Calculated properties

formula, space group, system, theory, remark, result
β-Si3N4, P63/m, "C on Si's site, charge -2, C relaxed off the site, no free-carrier scattering, 1e20 defects/cm³", HSE06 (partly with r2SCAN force constants) + T-matrix and Boltzmann transport, the same calculation in r2SCAN missed its lab check on dopants that give free carriers; the defect's scattering is probably a little low; this method makes the pure crystal's conductivity far too high, mean phonon-defect scattering rate at 2 THz (force-constant perturbation only) 0.43 ns⁻¹; mean phonon-defect scattering rate at 3 THz (force-constant perturbation only) 3.9 ns⁻¹; mean phonon-defect scattering rate at 4 THz (force-constant perturbation only) 8.4 ns⁻¹; mean phonon-defect scattering rate at 6 THz (force-constant perturbation only) 110 ns⁻¹; mean phonon-defect scattering rate at 8 THz (force-constant perturbation only) 130 ns⁻¹; mean phonon-defect scattering rate at 12 THz (force-constant perturbation only) 130 ns⁻¹
rhombohedral ZnInGaO4, R3m, "As_{Zn}, ordered cell, defect charge +1, defect density 1e20 cm⁻³, scattering by free carriers not included", PBEsol (partly with r2SCAN force constants) + T-matrix and Boltzmann transport, "the same calculation in r2SCAN missed its lab check on dopants that give free carriers; the defect's scattering is probably a little low; the real, disordered material conducts heat much less well; rough, as it relaxed to another structure than r2SCAN's; that move may be an artifact of one k-point", mean phonon-defect scattering rate at 0.5 THz (force-constant perturbation only) 0.21 ns⁻¹; mean phonon-defect scattering rate at 1 THz (force-constant perturbation only) 5.3 ns⁻¹; mean phonon-defect scattering rate at 1.5 THz (force-constant perturbation only) 100 ns⁻¹; mean phonon-defect scattering rate at 2 THz (force-constant perturbation only) 170 ns⁻¹; mean phonon-defect scattering rate at 3 THz (force-constant perturbation only) 66 ns⁻¹; mean phonon-defect scattering rate at 4 THz (force-constant perturbation only) 53 ns⁻¹
rutile SnO2, P42/mnm, "Na on Sn's site, charge -3, no free-carrier scattering, 1e20 defects/cm³", PBEsol (partly with r2SCAN force constants) + T-matrix and Boltzmann transport, the same calculation in r2SCAN missed its lab check on dopants that give free carriers; the defect's scattering is probably a little low; the change in the bonds probably reaches beyond the atoms calculated, mean phonon-defect scattering rate at 1.5 THz (force-constant perturbation only) 1.9 ns⁻¹; mean phonon-defect scattering rate at 2 THz (force-constant perturbation only) 14 ns⁻¹; mean phonon-defect scattering rate at 3 THz (force-constant perturbation only) 98 ns⁻¹; mean phonon-defect scattering rate at 4 THz (force-constant perturbation only) 140 ns⁻¹; mean phonon-defect scattering rate at 6 THz (force-constant perturbation only) 150 ns⁻¹; mean phonon-defect scattering rate at 8 THz (force-constant perturbation only) 110 ns⁻¹
wurtzite AlN, P6_3mc, "Zn_{i}, defect conc. 1E20/cm³, charge 0", r2SCAN + T-matrix and Boltzmann transport, this method missed its lab check, mean phonon-defect scattering rate at 2 THz (force-constant perturbation only) 0.38 ns⁻¹; mean phonon-defect scattering rate at 3 THz (force-constant perturbation only) 2.5 ns⁻¹; mean phonon-defect scattering rate at 4 THz (force-constant perturbation only) 40 ns⁻¹; mean phonon-defect scattering rate at 6 THz (force-constant perturbation only) 130 ns⁻¹; mean phonon-defect scattering rate at 8 THz (force-constant perturbation only) 160 ns⁻¹; mean phonon-defect scattering rate at 12 THz (force-constant perturbation only) 180 ns⁻¹
3C-SiC, F-43m, "Sb on Si's site, charge +1, no free-carrier scattering, 1e20 defects/cm³", HSE06 (partly with r2SCAN force constants) + T-matrix and Boltzmann transport, "the same calculation in r2SCAN missed its lab check on dopants that give free carriers; the defect's scattering is probably a little low; from a small supercell, whose images affect the defect strongly", mean phonon-defect scattering rate at 2 THz (force-constant perturbation only) 0.010 ns⁻¹; mean phonon-defect scattering rate at 3 THz (force-constant perturbation only) 0.076 ns⁻¹; mean phonon-defect scattering rate at 4 THz (force-constant perturbation only) 0.36 ns⁻¹; mean phonon-defect scattering rate at 6 THz (force-constant perturbation only) 3.6 ns⁻¹; mean phonon-defect scattering rate at 8 THz (force-constant perturbation only) 27 ns⁻¹; mean phonon-defect scattering rate at 12 THz (force-constant perturbation only) 18 ns⁻¹
zinc-blende GaSb, F-43m, "Te_{Sb}, +1 charge state, 1 × 10²⁰ defects per cm³, excluding phonon scattering by free carriers", r2SCAN + T-matrix and Boltzmann transport, this method missed its lab check on dopants that give free carriers; the defect's scattering is probably a little low, mean phonon-defect scattering rate at 0.5 THz (force-constant perturbation only) 0.0063 ns⁻¹; mean phonon-defect scattering rate at 1 THz (force-constant perturbation only) 0.19 ns⁻¹; mean phonon-defect scattering rate at 1.5 THz (force-constant perturbation only) 3.6 ns⁻¹; mean phonon-defect scattering rate at 2 THz (force-constant perturbation only) 6.7 ns⁻¹; mean phonon-defect scattering rate at 3 THz (force-constant perturbation only) 2.8 ns⁻¹
cubic diamond (C), -, "Co_{C}, +1 charge state, 1 × 10²⁰ defects per cm³, excluding phonon scattering by free carriers", r2SCAN + T-matrix and Boltzmann transport, this method missed its lab check on dopants that give free carriers, mean phonon-defect scattering rate at 4 THz (force-constant perturbation only) 0.14 ns⁻¹; mean phonon-defect scattering rate at 6 THz (force-constant perturbation only) 0.74 ns⁻¹; mean phonon-defect scattering rate at 8 THz (force-constant perturbation only) 2.6 ns⁻¹; mean phonon-defect scattering rate at 12 THz (force-constant perturbation only) 30 ns⁻¹; mean phonon-defect scattering rate at 16 THz (force-constant perturbation only) 160 ns⁻¹; mean phonon-defect scattering rate at 24 THz (force-constant perturbation only) 90 ns⁻¹
BN, F-43m, "interstitial H, neutral, 1 unpaired electron, 1e20 defects/cm³", HSE06 (partly with r2SCAN force constants) + T-matrix and Boltzmann transport, "the same calculation in r2SCAN missed its lab check; leaves out scattering by the defect's spin or reorientation; from a small supercell, whose images affect the defect strongly", mean phonon-defect scattering rate at 3 THz (force-constant perturbation only) 0.045 ns⁻¹; mean phonon-defect scattering rate at 4 THz (force-constant perturbation only) 0.15 ns⁻¹; mean phonon-defect scattering rate at 6 THz (force-constant perturbation only) 0.98 ns⁻¹; mean phonon-defect scattering rate at 8 THz (force-constant perturbation only) 4.6 ns⁻¹; mean phonon-defect scattering rate at 12 THz (force-constant perturbation only) 91 ns⁻¹; mean phonon-defect scattering rate at 16 THz (force-constant perturbation only) 74 ns⁻¹
zincite (ZnO), -, "Li_{Zn}, -1 charge state, 1 × 10²⁰ defects per cm³, excluding phonon scattering by free carriers", HSE06 (partly with r2SCAN force constants) + T-matrix and Boltzmann transport, the same calculation in r2SCAN missed its lab check on dopants that give free carriers; the defect's scattering is probably a little low; the longest shear waves are probably too slow, mean phonon-defect scattering rate at 0.5 THz (force-constant perturbation only) 0.0057 ns⁻¹; mean phonon-defect scattering rate at 1 THz (force-constant perturbation only) 0.092 ns⁻¹
monoclinic HfO2, -, "Sc_{Hf}, -1 charge state, 1 × 10²⁰ defects per cm³, excluding phonon scattering by free carriers", r2SCAN + T-matrix and Boltzmann transport, this method missed its lab check on dopants that give free carriers; the defect's scattering is probably a little low; the host's anharmonic force constants fit less well than usual, mean phonon-defect scattering rate at 1.5 THz (force-constant perturbation only) 0.29 ns⁻¹; mean phonon-defect scattering rate at 2 THz (force-constant perturbation only) 1.1 ns⁻¹; mean phonon-defect scattering rate at 3 THz (force-constant perturbation only) 9.0 ns⁻¹; mean phonon-defect scattering rate at 4 THz (force-constant perturbation only) 18 ns⁻¹; mean phonon-defect scattering rate at 6 THz (force-constant perturbation only) 29 ns⁻¹; mean phonon-defect scattering rate at 8 THz (force-constant perturbation only) 19 ns⁻¹
B3 AlP, -, "In_{Al}, defect conc. 1E20/cm³, charge 0", PBEsol (partly with r2SCAN force constants) + T-matrix and Boltzmann transport, the same calculation in r2SCAN missed its lab check, mean phonon-defect scattering rate at 1 THz (force-constant perturbation only) 0.0061 ns⁻¹; mean phonon-defect scattering rate at 1.5 THz (force-constant perturbation only) 0.046 ns⁻¹; mean phonon-defect scattering rate at 2 THz (force-constant perturbation only) 0.26 ns⁻¹; mean phonon-defect scattering rate at 3 THz (force-constant perturbation only) 9.9 ns⁻¹; mean phonon-defect scattering rate at 4 THz (force-constant perturbation only) 29 ns⁻¹; mean phonon-defect scattering rate at 6 THz (force-constant perturbation only) 13 ns⁻¹
corundum-type Ga2O3, -, "Ta_{Ga}, +2 charge state, 1 × 10²⁰ defects per cm³, excluding phonon scattering by free carriers", HSE06 (partly with r2SCAN force constants) + T-matrix and Boltzmann transport, the same calculation in r2SCAN missed its lab check on dopants that give free carriers; the defect's scattering is probably a little low, mean phonon-defect scattering rate at 1.5 THz (force-constant perturbation only) 1.4 ns⁻¹; mean phonon-defect scattering rate at 2 THz (force-constant perturbation only) 5.7 ns⁻¹; mean phonon-defect scattering rate at 3 THz (force-constant perturbation only) 60 ns⁻¹; mean phonon-defect scattering rate at 4 THz (force-constant perturbation only) 85 ns⁻¹; mean phonon-defect scattering rate at 6 THz (force-constant perturbation only) 69 ns⁻¹; mean phonon-defect scattering rate at 8 THz (force-constant perturbation only) 130 ns⁻¹
zinc-blende GeSi, -, "C_{Si}, ordered cell, neutral defect density 1e20 cm⁻³", HSE06 (partly with r2SCAN force constants) + T-matrix and Boltzmann transport, "the same calculation in r2SCAN missed its lab check; the real, disordered material conducts heat much less well", mean phonon-defect scattering rate at 0.5 THz (force-constant perturbation only) 0.0012 ns⁻¹; mean phonon-defect scattering rate at 1 THz (force-constant perturbation only) 0.027 ns⁻¹; mean phonon-defect scattering rate at 1.5 THz (force-constant perturbation only) 0.20 ns⁻¹; mean phonon-defect scattering rate at 2 THz (force-constant perturbation only) 1.1 ns⁻¹; mean phonon-defect scattering rate at 3 THz (force-constant perturbation only) 23 ns⁻¹; mean phonon-defect scattering rate at 4 THz (force-constant perturbation only) 61 ns⁻¹
zinc-blende InP, F-43m, "O on P's site, charge -1, no free-carrier scattering, 1e20 defects/cm³", PBEsol (partly with r2SCAN force constants) + T-matrix and Boltzmann transport, "the same calculation in r2SCAN missed its lab check on dopants that give free carriers; the defect's scattering is probably a little low; from a small supercell, whose images affect the defect strongly", mean phonon-defect scattering rate at 0.5 THz (force-constant perturbation only) 0.12 ns⁻¹; mean phonon-defect scattering rate at 1 THz (force-constant perturbation only) 3.6 ns⁻¹; mean phonon-defect scattering rate at 1.5 THz (force-constant perturbation only) 64 ns⁻¹; mean phonon-defect scattering rate at 2 THz (force-constant perturbation only) 57 ns⁻¹; mean phonon-defect scattering rate at 3 THz (force-constant perturbation only) 2.3 ns⁻¹
cubic In2O3, -, "Be_{In}, beryllium relaxed away from the ideal C2 indium position, -1 charged defects at 1×10²⁰ per cm³, scattering by free carriers omitted", PBEsol (partly with r2SCAN force constants) + T-matrix and Boltzmann transport, the same calculation in r2SCAN missed its lab check on dopants that give free carriers; the defect's scattering is probably a little low, mean phonon-defect scattering rate at 0.5 THz (force-constant perturbation only) 0.053 ns⁻¹; mean phonon-defect scattering rate at 1 THz (force-constant perturbation only) 0.95 ns⁻¹; mean phonon-defect scattering rate at 1.5 THz (force-constant perturbation only) 6.6 ns⁻¹; mean phonon-defect scattering rate at 2 THz (force-constant perturbation only) 35 ns⁻¹; mean phonon-defect scattering rate at 3 THz (force-constant perturbation only) 82 ns⁻¹; mean phonon-defect scattering rate at 4 THz (force-constant perturbation only) 91 ns⁻¹
zinc-blende AlAs, -, "O_{i}, defect conc. 1E20/cm³, charge 0", r2SCAN + T-matrix and Boltzmann transport, "this method missed its lab check; rough, as an atom is too loosely held to be harmonic", mean phonon-defect scattering rate at 0.5 THz (force-constant perturbation only) 0.022 ns⁻¹; mean phonon-defect scattering rate at 1 THz (force-constant perturbation only) 8.8 ns⁻¹; mean phonon-defect scattering rate at 1.5 THz (force-constant perturbation only) 3.3 ns⁻¹; mean phonon-defect scattering rate at 2 THz (force-constant perturbation only) 19 ns⁻¹; mean phonon-defect scattering rate at 3 THz (force-constant perturbation only) 49 ns⁻¹; mean phonon-defect scattering rate at 4 THz (force-constant perturbation only) 33 ns⁻¹
wurtzite GaN, P6_3mc, "B_{Ga}, defect conc. 1E20/cm³, charge 0", HSE06 (partly with r2SCAN force constants) + T-matrix and Boltzmann transport, "the same calculation in r2SCAN missed its lab check; from a small supercell, whose images affect the defect strongly", mean phonon-defect scattering rate at 1 THz (force-constant perturbation only) 0.017 ns⁻¹; mean phonon-defect scattering rate at 1.5 THz (force-constant perturbation only) 0.088 ns⁻¹; mean phonon-defect scattering rate at 2 THz (force-constant perturbation only) 0.30 ns⁻¹; mean phonon-defect scattering rate at 3 THz (force-constant perturbation only) 1.9 ns⁻¹; mean phonon-defect scattering rate at 4 THz (force-constant perturbation only) 8.4 ns⁻¹; mean phonon-defect scattering rate at 6 THz (force-constant perturbation only) 39 ns⁻¹
wurtzite InN, P63mc, "Ga on In's site, neutral, 1e20 defects/cm³", HSE06 (partly with r2SCAN force constants) + T-matrix and Boltzmann transport, the same calculation in r2SCAN missed its lab check, mean phonon-defect scattering rate at 0.5 THz (force-constant perturbation only) 0.0030 ns⁻¹; mean phonon-defect scattering rate at 1 THz (force-constant perturbation only) 0.050 ns⁻¹; mean phonon-defect scattering rate at 1.5 THz (force-constant perturbation only) 0.28 ns⁻¹; mean phonon-defect scattering rate at 2 THz (force-constant perturbation only) 1.0 ns⁻¹; mean phonon-defect scattering rate at 3 THz (force-constant perturbation only) 15 ns⁻¹; mean phonon-defect scattering rate at 4 THz (force-constant perturbation only) 16 ns⁻¹
rock-salt MgO, -, "In_{Mg}, +1 charge state, 1 × 10²⁰ defects per cm³, excluding phonon scattering by free carriers", HSE06 (partly with r2SCAN force constants) + T-matrix and Boltzmann transport, the same calculation in r2SCAN missed its lab check on dopants that give free carriers; the defect's scattering is probably a little low, mean phonon-defect scattering rate at 2 THz (force-constant perturbation only) 0.051 ns⁻¹; mean phonon-defect scattering rate at 3 THz (force-constant perturbation only) 0.30 ns⁻¹; mean phonon-defect scattering rate at 4 THz (force-constant perturbation only) 1.1 ns⁻¹; mean phonon-defect scattering rate at 6 THz (force-constant perturbation only) 5.8 ns⁻¹; mean phonon-defect scattering rate at 8 THz (force-constant perturbation only) 26 ns⁻¹; mean phonon-defect scattering rate at 12 THz (force-constant perturbation only) 150 ns⁻¹
cubic BP, -, "Cr_{B}, defect conc. 1E20/cm3, q = +1, 2 unpaired e⁻, excl. free-carrier scattering", HSE06 (partly with r2SCAN force constants) + T-matrix and Boltzmann transport, "the same calculation in r2SCAN missed its lab check on dopants that give free carriers; leaves out scattering by the defect's spin or reorientation; from a small supercell, whose images affect the defect strongly", mean phonon-defect scattering rate at 1.5 THz (force-constant perturbation only) 0.17 ns⁻¹; mean phonon-defect scattering rate at 2 THz (force-constant perturbation only) 0.58 ns⁻¹; mean phonon-defect scattering rate at 3 THz (force-constant perturbation only) 3.7 ns⁻¹; mean phonon-defect scattering rate at 4 THz (force-constant perturbation only) 21 ns⁻¹; mean phonon-defect scattering rate at 6 THz (force-constant perturbation only) 150 ns⁻¹; mean phonon-defect scattering rate at 8 THz (force-constant perturbation only) 160 ns⁻¹
zinc-blende BAs, -, "H_{i}, 1 × 10²⁰ cm⁻³ neutral defects, each with 1 unpaired spin", r2SCAN + T-matrix and Boltzmann transport, "this method missed its lab check; leaves out scattering by the defect's spin or reorientation; rough, as an atom is too loosely held to be harmonic", mean phonon-defect scattering rate at 1.5 THz (force-constant perturbation only) 0.24 ns⁻¹; mean phonon-defect scattering rate at 2 THz (force-constant perturbation only) 0.88 ns⁻¹; mean phonon-defect scattering rate at 3 THz (force-constant perturbation only) 8.4 ns⁻¹; mean phonon-defect scattering rate at 4 THz (force-constant perturbation only) 83 ns⁻¹; mean phonon-defect scattering rate at 6 THz (force-constant perturbation only) 38 ns⁻¹; mean phonon-defect scattering rate at 8 THz (force-constant perturbation only) 26 ns⁻¹
zinc-blende GaP, F-43m, "Sb on Ga's site, charge +2, no free-carrier scattering, 1e20 defects/cm³", PBEsol (partly with r2SCAN force constants) + T-matrix and Boltzmann transport, the same calculation in r2SCAN missed its lab check on dopants that give free carriers; the defect's scattering is probably a little low, mean phonon-defect scattering rate at 0.5 THz (force-constant perturbation only) 0.0019 ns⁻¹; mean phonon-defect scattering rate at 1 THz (force-constant perturbation only) 0.038 ns⁻¹; mean phonon-defect scattering rate at 1.5 THz (force-constant perturbation only) 0.23 ns⁻¹; mean phonon-defect scattering rate at 2 THz (force-constant perturbation only) 1.6 ns⁻¹; mean phonon-defect scattering rate at 3 THz (force-constant perturbation only) 35 ns⁻¹
zinc-blende GaAs, F-43m, "P on As's site, neutral, 1e20 defects/cm³", r2SCAN + T-matrix and Boltzmann transport, this method missed its lab check, mean phonon-defect scattering rate at 0.5 THz (force-constant perturbation only) 0.00038 ns⁻¹; mean phonon-defect scattering rate at 1 THz (force-constant perturbation only) 0.0078 ns⁻¹; mean phonon-defect scattering rate at 1.5 THz (force-constant perturbation only) 0.070 ns⁻¹; mean phonon-defect scattering rate at 2 THz (force-constant perturbation only) 0.80 ns⁻¹; mean phonon-defect scattering rate at 3 THz (force-constant perturbation only) 4.2 ns⁻¹; mean phonon-defect scattering rate at 4 THz (force-constant perturbation only) 0.051 ns⁻¹
α-Al2O3, R-3c, "Zr on Al's site, charge +1, no free-carrier scattering, 1e20 defects/cm³", PBEsol (partly with r2SCAN force constants) + T-matrix and Boltzmann transport, the same calculation in r2SCAN missed its lab check on dopants that give free carriers; the defect's scattering is probably a little low, mean phonon-defect scattering rate at 2 THz (force-constant perturbation only) 0.53 ns⁻¹; mean phonon-defect scattering rate at 3 THz (force-constant perturbation only) 3.2 ns⁻¹; mean phonon-defect scattering rate at 4 THz (force-constant perturbation only) 14 ns⁻¹; mean phonon-defect scattering rate at 6 THz (force-constant perturbation only) 160 ns⁻¹; mean phonon-defect scattering rate at 8 THz (force-constant perturbation only) 110 ns⁻¹; mean phonon-defect scattering rate at 12 THz (force-constant perturbation only) 110 ns⁻¹